Computed values

Compound; Space group; Case; Method; Remark; Smallest-magnitude principal value of the ¹⁷O hyperfine tensor [MHz]; Principal component of A(¹⁷O) with the second-largest magnitude [MHz]; Oxygen-17 hyperfine interaction tensor eigenvalue farthest from zero [MHz]; Core-polarisation term of the isotropic ¹⁷O HFCC [MHz]
ZrHfO4; Pc, #7; Al-Ti pair (AlZr–TiHf), polar orthorhombic phase, Hf and Zr in alternate (001) planes, charge 0, spin 1/2, about C1 symmetry, nucleus: O with 1 Al at 1.97 Å, 1 Hf at 2.31 Å and 1 Zr at 2.46 Å, with the most spin; HSE; a lower, rearranged state exists; 74.3; 74.6; -304; 108
rutile (TiO2); -; Co dopant on a Ti site (CoTi), charge +2, spin 3/2, about Cs symmetry, nucleus: O with 3 Ti at 1.93 to 2.01 Å, 2.78 Å from the atom with the most spin; HSE; a lower, rearranged state exists; -0.64; -3.51; -5.27; 1.97
low quartz (SiO2); -; Zr-Cu pair (Zr_Si–Cu_i), charge +2, spin 1/2, about C1 symmetry, nucleus: O with 1 Si at 1.65 Å, 1 Zr at 2.03 Å and 1 Cu at 2.05 Å, 2.05 Å from the atom with the most spin; HSE; -; -25.8; -25.9; -59.5; 8.38
wurtzite ZnO; P63mc, #186; Ag-Li pair (Ag_Zn–Li_i), charge +1, spin 1/2, about Cs symmetry, nucleus: O with 4 Zn at 1.94 to 1.98 Å, 4.55 Å from the atom with the most spin; HSE; -; 0.05; 0.05; -5.63; 1.55
tetragonal TiSrO3; I4/mcm, #140; Ru dopant on a Ti site (RuTi), charge 0, spin 1, about C1 symmetry, nucleus: O with 1 Ru at 1.94 Å, 1 Ti at 1.99 Å and 2 Sr at 2.68 to 2.69 Å, 1.94 Å from the atom with the most spin; HSE; some of the distortion may be the host's own; 7.80; -9.37; -9.93; 8.86
monoclinic ZrO2; P21/c; Ru on Zr's site, charge -1, spin 1/2, about C1 symmetry, nucleus: O with 3 Zr at 2.09 to 2.15 Å, 2.72 Å from the atom with the most spin; HSE; -; -16.7; -16.8; -33.9; 4.28
zircon-type HfSiO4; -; Ti-vacancy pair (TiHf–VSi), charge -1, spin 1/2, about C2v symmetry, nucleus: O with 1 O at 1.31 Å and 2 Hf at 2.14 to 2.81 Å, with the most spin, mean of 2 alike; HSE; -; 40.4; 46.2; -217; 72.3
cubic MgO; Fm-3m, #225; Ga-vacancy pair (GaMg–VMg), charge +2, spin 3/2, about C2v symmetry, nucleus: O with 5 Mg at 2.13 to 2.23 Å, with the most spin, mean of 2 alike; HSE; -; 22.2; 23.1; -90.4; 31.9
sapphire (Al2O3); -; Rh dopant on an Al site (RhAl), charge -1, spin 1/2, about C1 symmetry, nucleus: O with 3 Al at 1.81 to 1.94 Å and 1 Rh at 2.03 Å, 2.03 Å from the atom with the most spin, mean of 2 alike; HSE; -; -7.81; -8.06; -14.4; 0.77
monoclinic HfO2; P21/c, #14; Al-W pair (AlHf–WHf), charge -2, spin 3/2, about C1 symmetry, nucleus: O with 3 Hf at 2.07 to 2.12 Å, 2.8 Å from the atom with the most spin; HSE; -; -9.73; -9.94; -14.7; 1.07
bixbyite In2O3; Ia-3; As on O's site, charge +2, spin 1/2, about C1 symmetry, nucleus: O with 4 In at 2.14 to 2.24 Å, 3.56 Å from the atom with the most spin; HSE; this charge is never the stable one; -6.58; -6.67; -23.2; 4.59
ZrSiO4; I41/amd; Al on Si's site next to F on O's site, charge -1, spin 1/2, about Cs symmetry, nucleus: O with 1 Si at 1.61 Å and 2 Zr at 2.19 to 2.21 Å, 2.21 Å from the atom with the most spin, mean of 2 alike; HSE; -; 2.36; 7.72; 8.18; 0.62
cubic Y2O3; -; Al-Al pair (AlY–AlY), charge -1, spin 1/2, on the Y site with 6 O at a mean 2.28 Å and the Y site with 6 O at a mean 2.28 Å, about C1 symmetry, nucleus: O with 1 Al at 1.86 Å and 3 Y at 2.37 to 2.40 Å, 2.4 Å from the atom with the most spin; HSE; -; -16.9; -17.5; -23.9; 0.86
tetragonal rutile SnO2; -; Ga-H pair (Ga_Sn–H_i), charge +1, spin 1/2, about C1 symmetry, nucleus: O with 2 Sn at 2.18 Å, 1 Ga at 2.25 Å and 1 H at 2.45 Å, with the most spin; HSE; -; 80.8; 81.6; -317; 115